Computed values

Calculations on a single interstitial Al atom in a-W$_{36}$Si$_{14}$N$_{50}$ (relaxed from the largest voids, site-averaged) with RPBE on r²SCAN geometries (remark: not checked against measurements; a learned potential made the glass; the glass settled further at some sites) yield a formation energy with μ_Al = E(bulk Al) of -0.75 eV. Calculations on a free-standing Hf$_{0.5}$Zr$_{0.5}$O$_{2}$ slab (parent phase: tetragonal P42/nmc, orientation: (112), cation layers: 8) (planes indexed in a 3.6 × 3.6 × 5.2 Å lattice, alternating hafnium and zirconium planes, oxygen adatoms bound as peroxide at 3 per 37 Å² on each face) with one-shot HSE06 on r²SCAN+rVV10 orbitals and geometries (remark: not checked against measurements; it may have no barrier to the lower form; only metastable) yield a surface energy per unit area (mean of both faces, relative to the crystal and free O2 at 0 K) of 2.21 J/m2 and an energy above the monoclinic bulk (space group P21/c), with O$_{2}$ referenced to the free molecule at 0 K of 758.1 meV per cation. Calculations on gaseous BF3(OH2)⁺ (doublet, in loosely held pieces, cation of: aquatrifluoroboron) with ωB97X-D3(BJ) yield a ZPE of 0.891 eV, a lowest harmonic vibrational frequency of 61 cm-1 and a highest harmonic frequency ω$_{max}$ of 3506 cm-1. Calculations on the reaction SiH4(g) → SiH3* + H* (dissociative adsorption) at the two atoms of one dimer (bare Si and bare Si) on clean Si(001)-2×1 with a single Ge atom at the nearest non-bonded equivalent surface site (slab model with a 2.36 nm² lateral cell) with transition-state theory on RPBE//r²SCAN+rVV10 (remark: r2SCAN+rVV10 missed its lab check on barriers) yield a log10 of the gas-surface reaction rate in s⁻¹ per free site at a reactant gas pressure of 1 Torr and 400 °C of -0.1, a log10 of the gas-surface reaction rate in s⁻¹ per free site at a reactant gas pressure of 1 Torr and 600 °C of 0.7, a log10 of the gas-surface reaction rate in s⁻¹ per free site at a reactant gas pressure of 1 Torr and 800 °C of 1.2 and a log10 of the gas-surface reaction rate in s⁻¹ per free site at a reactant gas pressure of 1 Torr and 1000 °C of 1.5. Calculations on the reaction Ru(dmbd)(CO)3* → Ru(dmbd)(CO)2* + CO* on Ru(0001) precovered with 7.5 O per nm² (1.59 nm² cell, dmbd: 2,3-dimethylbutadiene) with harmonic transition-state theory on RPBE//rev-vdW-DF2 (remark: may be too fast, as any rise to the separated fragments isn't counted) yield a log10 of the probability of reaction per impinging gas molecule at 300 °C, provided the layer does not block it of -15.0. Calculations on the gas-phase reaction ZnHEt → ZnEt + H with PBE0-D3(BJ) yield a BDE at 298 K of 310.1 kJ mol⁻¹ and a reaction entropy ΔS$_{r}$ (298 K, 1 bar) of 117 J/(mol K). Calculations on free-standing wz-ZnO(11$\bar{2}$0) (bulk space group P6_3mc, thickness of 10 cation layers) (under +2% biaxial strain, clean surfaces) with r²SCAN+rVV10 (remark: not checked against measurements; the k-mesh can miss a band edge) yield a two-surface average ionization energy (IE) of 6.27 eV, a mean electron affinity of the two faces of 4.88 eV and a calculated band gap (counting any surface states) of 1.40 eV. Calculations on gaseous IrCp(CO)(OH2) with PBE0-D3(BJ) yield a shortest Ir–C bond distance between the central atom and a ligand of 1.809 angstrom, a largest Ir-C separation between central Ir and a ligand C of 2.302 angstrom, a distance from the central Ir to the ligand O atom of 2.183 angstrom, a q$_{IAO}$ of the central Ir of 0.54 e and a QTAIM charge on the central Ir of 0.47 e.